{"formula": "TaNb2VC4", "sg": "P3m1", "case": "on the lattice of TaNb2SiC4", "xc": "r2SCAN meta-GGA", "theoretical bandgap [eV]": 0.00}
{"formula": "Cs4AgI3", "sg": "Cmmm", "case": "at 4 GPa", "xc": "DFT (PBEsol)", "remark": "without LO-TO splitting", "highest Γ-point phonon frequency [cm-1]": 120}